## Fe₂ZrB₂ (I4/mmm, No. 139)
r2SCAN meta-GGA results
distance between nearest boron atoms: 1.80 Å
nearest-neighbour bond length d(Fe–B): 2.21 Å
nearest-neighbour bond length d(Zr–B): 2.56 Å